Simulation summary

At the r2SCAN+rVV10 level, ZrSe2S in P21/m shows a volume of 22.8 Å³/atom. According to DFT (PBEsol), monoclinic MoPt2O7 in No. 14 has a volume of 10.9 Å³/atom. According to r2SCAN meta-GGA, rhombohedral FeCoO3 in No. 148 has a volume of 9.3 Å³/atom. According to HSE06 hybrid DFT, tetragonal Ir6Rh2Cu3PS16 in No. 121 has a volume of 17.2 Å³/atom. At the r2SCAN+rVV10 level, triclinic WOI2 in No. 2 shows a volume of 29.0 Å³/atom. At the r2SCAN meta-GGA level, CaCl2F8 in I422 shows a volume of 14.4 Å³/atom. According to r2SCAN meta-GGA, cubic Ni4Mn4SbAs3 in No. 215 has a volume of 15.3 Å³/atom. According to r2SCAN meta-GGA, orthorhombic AgRu3Fe3 in No. 25 has a volume of 13.4 Å³/atom.